Computed values

Formula, Symmetry, Case, Functional, Calculated minimum direct band gap [eV]
LiInO2, I41/amd, -2.4% biaxial strain in the (001) plane, HSE06@PBE, 4.131